Compound & Symmetry & Method & Resistivity times mean free path, ρλ (mean over directions) [10⁻¹⁶ Ω m²] & Resistivity times mean free path, ρλ (in the basal plane) [10⁻¹⁶ Ω m²] & Resistivity times mean free path, ρλ (along c) [10⁻¹⁶ Ω m²] & Poisson's ratio (Hill average) & Longitudinal speed of sound in a polycrystal [km/s] & Transverse speed of sound in a polycrystal [km/s] \\
\hline
InAg$_{2}$Ta & No. 99 & DFT (PBEsol) & 14.53 & 12.76 & 20.09 & 0.341 & 4.051 & 1.989 \\